DFT results

According to r2SCAN, Li5VB4 (space group R-3m, No. 166) has a phonon-limited resistivity at 300 K along the best direction in r2SCAN of 8.11 μΩ cm, a ratio of the highest to the lowest resistivity by direction in r2SCAN of 9.86, a phonon-limited resistivity at 77 K by Ziman's formula in r2SCAN of 1.01 μΩ cm, a rise of the phonon-limited resistivity with temperature at 300 K of 0.43 % per K, a Drude lifetime of the electrons at 300 K in r2SCAN of 18.0 fs and a plasma energy in r2SCAN of 4.85 eV. According to r²SCAN+rVV10, Ag3InSe2I2 (space group P-4m2, No. 115) has a density of 5.74 g/cm³, an energy above competing phases of 25 meV/atom and a cohesive energy of 2.92 eV/atom.